When Zn4SSeTe2 in R3m, no. 160 is calculated with r2SCAN, the hole mass (harmonic mean over directions) is 0.280 m_e.
When Sr2Y2O5 in C2/m is calculated with r2SCAN (remark: doubtful), the hole mass (harmonic mean over directions) is 1.348 m_e.
When CdSb2PbO6 in R3, no. 146 is calculated with PBEsol, the hole mass (harmonic mean over directions) is 2.909 m_e, the shear modulus (Hill average) is 13.92 GPa, the Young's modulus (Hill average) is 37.27 GPa, the elastic constant C11 is 104.5 GPa and the elastic constant C12 is 69.74 GPa.
When Ba2SbBr in R-3m, no. 166 is calculated with GLLB-SC, the hole mass (harmonic mean over directions) is 0.804 m_e.
When Cu2MnSiS3Te in Cm, no. 8 is calculated with HISS (remark: not the ground state), the hole mass (harmonic mean over directions) is 0.716 m_e and the largest spin moment on one atom is 4.542 μB.
When AgGaP2S6 in C2, no. 5 is calculated with HLE17 (remark: doubtful), the hole mass (harmonic mean over directions) is 1.036 m_e.
We ran r2SCAN on HfSi2GeO8 in Immm, no. 71 and found that its hole mass (harmonic mean over directions) is 1.555 m_e.
We ran AK13 on Cd2HgS2Te in I-4m2, no. 119 and found that its hole mass (harmonic mean over directions) is 0.375 m_e.